{"formula": "yttrium niobate (YNbO₄)", "sg": "P2/c", "xc": "DFT-PBE", "energy of formation [eV/atom]": -3.21}